Computed values

| formula | space group | functional | calculated VBM–CBM gap [eV] | experimental value |
|---|---|---|---|---|
| Cs1 Ir3 O6 | No. 162 | r²SCAN | 0.00 | - |
| Al5 Ga4 Sb9 | No. 156 | HSE06 with spin-orbit coupling | 0.90 | - |
| LiGeO2F | Pm | G0W0 with spin-orbit coupling | 5.24 | - |
| Y5Bi2InS12 | C2/c | HSE06 | 2.20 | - |
| Re2 Sc2 Ta2 W3 | No. 107 | r2SCAN+rVV10 | 0.00 | - |
| Cu1 Lu15 O40 Ti7 W1 | No. 1 | r2SCANh | 1.95 | - |
| Li11 Mo6 O24 Rh1 | No. 1 | HSE06 | 2.76 | - |
| Br1 In1 Sn2 Te2 | No. 11 | HSE06 | 0.70 | - |
| As4 Ga3 In1 | No. 215 | HSE06 | 1.00 | In0.25Ga0.75As (alloy, F-43m): band gap = 1.18 eV (film, strained on GaAs, optical measurement) |
| Bi1 Cs1 O5 S1 | No. 2 | evGW0 | 6.58 | - |
| Nb3 O9 Rb1 | No. 12 | HSE06 | 3.62 | - |
| Be2 Cu1 Ni1 | No. 225 | r²SCAN | 0.00 | - |
| Al2 Ge1 Mg1 O6 | No. 74 | HSE06 | 5.27 | - |
| Ag7 Au1 N16 P8 | No. 81 | r2SCANh | 2.60 | - |
| Cr15 La1 O64 Sr15 Ta1 | No. 81 | HSE06 | 3.22 | - |
| LiWIn26P26 | F-43m | HSE06 | 0.63 | - |